First-principles data

1. Rh (space group Fm-3m), indium as a solute on the (111) face, In adatom attached to the close-packed B-type step (triangular microfacet) of unreconstructed vicinal (332), terrace width 12.3 Å, one In per 8.0 Å of step: GGA-PBEsol (remark: converged only to about 0.04 eV) WF shift vs. the pristine surface -0.07 eV
2. amorphous Ga2O3, Ga atom (bonded to 5 O; 3.02 Å from the defect) at an O vacancy holding two H (charge 0; as two H on metals; the missing O was bonded to 3 Ga; nearest metals Ga at 1.6 Å, Ga at 2.0 Å, Ga at 2.1 Å, Ga at 3.0 Å and Ga at 3.6 Å): r²SCAN (remark: not checked against measurements; a learned potential made the glass; with the core hole its sign may differ) ΔEB(Ga 1s, initial state) with respect to the pristine-film Ga average -0.25 eV, initial-state contribution to the Ga 1s binding energy shift, referenced to the same atom with no defect present -0.10 eV
3. free-standing La₂O₃ (01-11) thin film of 6 cation layers (hexagonal, P-3m1), 2×1 slab with HF adsorbed on both sides, 3 per 55 Å² on each, indexed to a 3.9 × 3.9 × 6.1 Å cell: r²SCAN+rVV10 (remark: not checked against measurements) surface formation energy (mean of both faces, relative to the crystal and free HF at 0 K) -0.96 J m⁻², relative energy with respect to bulk hexagonal P-3m1 and gas-phase HF at 0 K -273.3 meV per cation, total-energy change on adsorption per HF added to the pristine slab (negative if stabilizing) -2.154 eV
4. fluorinated monoclinic ZrO2(-111), with 18.0 F per nm², reaction Zr* + 4 F* + 2 H2O(g) → Zr vacancy + ZrF2(OH)2(g) + 2 HF(g) at a top Zr atom (originally bonded to 6 F; already out on the surface, 6.4 Å from its lattice site), in a rebuilt form of the surface, 1.33 nm² cell: RPBE//r²SCAN+rVV10 (remark: r2SCAN+rVV10 missed its lab check on which materials etch; the surface has many rebuilt forms, and lower ones may exist; the surface is metastable, as it has a lower form) overall reaction energy per removed atom 2.06 eV
5. gaseous BH(OMe), name: hydrido(methoxo)boron: binary-encounter-Bethe (BEB) theory on G0W0 levels//ωB97X-D3(BJ) (remark: not checked against measurements) electron-impact ionization rate constant (Maxwellian EEDF, Te = 2 eV) 2.6e-16 m³/s, electron-impact ionization rate constant (Maxwellian EEDF, Te = 3 eV) 1.6e-15 m³/s, electron-impact ionization rate constant (Maxwellian EEDF, Te = 5 eV) 9.3e-15 m³/s, electron-impact ionization rate constant (Maxwellian EEDF, Te = 10 eV) 4.7e-14 m³/s
6. beryllium-doped ZrO₂, monoclinic P21/c polymorph, 3.12% cation-site substitution, 1.56% of O sites vacant as compensation, lattice-matched to the polar phase's (001) plane under 0% biaxial strain, own minimum-energy orientation, cation disorder from a single Zr₃₁BeO₆₃ SQS: DFT-LDA (remark: not checked against measurements) ΔE relative to the polar Pca2_1 film -45.5 meV per formula unit
7. amorphous InGaZnO4 of low density (4.75 g/cm³), O atom (neighbours Zn at 1.89 Å (which has 4 O), Zn at 2.01 Å (4 O), In at 2.07 Å (5 O)), defect-free, quenched sample 7, 1 eV broadening, energy scale calibrated to ZnO's measured peak: r²SCAN with a full core hole (remark: not checked against measurements; a learned potential made the glass) oxygen K-edge photoabsorption cross section at peak 1 of 2 0.94 Mb, oxygen K-edge photoabsorption cross section at peak 2 of 2 0.55 Mb
8. Ti5Si3 (space group P63/mcm), Ga migration by the vacancy mechanism, on Ti's site, paired with a vacancy of Ti: r²SCAN μ(Ga) in the lowest-energy state 0 μ_B, defect-induced volume change upon relaxation, lowest-energy state -6.3 Å^3, d_min(Ga-Si) in the lowest-energy configuration 2.57 Å, d_min(Ga-Ti) in the lowest-energy configuration 3.00 Å
9. Ir(111), with a quarter layer of O in fcc hollows (2×2), Cl atom (bonded to Mo, and to Ir of the surface; Cl-Mo 2.64 Å, Cl-surface Ir 2.43 Å) of intact adsorbed MoOCl4, coverage 0.98 per nm²: PBEsol ΔSCF on r²SCAN+rVV10 geometries (remark: its lab check passed, but had no case like this; at best metastable, as a reacted form is lower) Cl 2p3/2 core-level binding energy relative to EF (calibrated against one experimental peak) 197.97 eV
10. α-Al2O3 (space group R-3c), interstitial C, charge -2, no free-carrier scattering, 1e20 defects/cm³, averaged over directions: HSE06 (partly with r²SCAN force constants) + T-matrix and Boltzmann transport (remark: the same calculation in r2SCAN missed its lab check on dopants that give free carriers; the defect's scattering is probably a little low) lattice thermal conductivity at 300 K with defect scattering from force-constant changes only (defect mass neglected) 26.5 W/m-K
11. (100) face of silicon, 2×1 reconstructed and covered with one hydrogen per dimer atom, after 0.8 hydrogen atoms per square nanometer are swapped for iodine, recoil ejection of I from the surface, momentum imparted along the outward normal to the topmost atom, I, held to the surface by 1 I-Si bond, 1.18 nm² surface cell at 0 K: r²SCAN molecular dynamics (remark: not checked against measurements) estimated outward kinetic energy of the ejected I atom after a recoil of 4.331 eV 0.21 eV, estimated outward kinetic energy of the ejected I atom after a recoil of 4.602 eV 0.53 eV
12. amorphous InGaZnO_x (In/Ga/Zn molar ratio 1/3/2), O atom (neighbours Ga at 1.86 Å (which has 5 O), Ga at 1.86 Å (5 O), Ga at 2.05 Å (6 O)), undefected host, quenched structure no. 5, broadening width 1 eV, energies corrected to reproduce the experimental peak in ZnO: r²SCAN with half a core hole (remark: not checked against measurements; a learned potential made the glass) oxygen K-edge photoabsorption cross section at peak 1 of 2 1.09 Mb, oxygen K-edge photoabsorption cross section at peak 2 of 2 1.13 Mb
13. 4H-SiC, complex of a C vacancy and a Mg-on-Si substitution, 4H polytype, charge -1, Cs symmetry, local vibrational mode: the highest of 3, mostly of atoms other than the defect's Mg, in a phonon gap: r²SCAN greater of the fractional contributions to the mode kinetic energy from the 2 C neighbours 2.09 Å away from the Mg of the defect 0.23, kinetic energy fraction of the mode localized on the smaller contributor of the 2 C neighbors at 2.09 Å from the defect Mg 0.15, mode kinetic energy fraction on the larger contributor of 2 nearby C atoms 0.08, normalised kinetic energy distribution (KED) weight of the C atom contributing less to the mode out of 2 nearby 0.07, kinetic energy distribution (KED) fraction for the Mg atom in the defect 0.04
14. amorphous InGaZnO_x (In/Ga/Zn molar ratio 1/1/2), H atom (of a hydroxyl; nearest O at 0.967 and 2.50 Å; its O has Zn at 1.99 Å (which has 4 O), In at 2.27 Å (6 O), In at 2.36 Å (6 O)) at interstitial H (charge +1; as a hydroxyl; nearest metals Zn at 2.4 Å, In at 2.6 Å, In at 2.7 Å, Zn at 2.9 Å and Zn at 3.0 Å): HSE06 on r²SCAN geometries (remark: such values missed their lab check, which had only other elements; a learned potential made the glass) C_Q(²H) 0.302 MHz, asymmetry parameter of the nuclear quadrupole interaction 0.01
15. amorphous Si₃N₄ (NH₂: 4.3 nm⁻², NH: 4.3 nm⁻²), O atom (in C11H20O2; bonded to H and C; donating an H bond to O) of reacted 2,2,6,6-tetramethyl-3,5-heptanedione (enol) (inserted into a surface Si-N bond), at a coverage of 0.43/nm²: PBEsol ΔSCF on r²SCAN+rVV10 geometries (remark: its lab check passed, but had no case like this; one small patch, and a learned potential made the glass; the surface is metastable, as it has a lower form; other products may be lower) O 1s binding energy (referenced to the vacuum level of the adsorbate-free surface, calibrated to one measured line) 536.80 eV
16. polar orthorhombic (Pca21) ZrO2 with Sn on 6.25% of the cation sites, (001) film at +2% biaxial strain, one quasi-random Zr30Sn2O64 cell, single domain, axis 1 the long one and 3 along the polarization as counted from fluorite: r²SCAN (remark: not checked against measurements) d33,f along the film normal -6.76 pm/V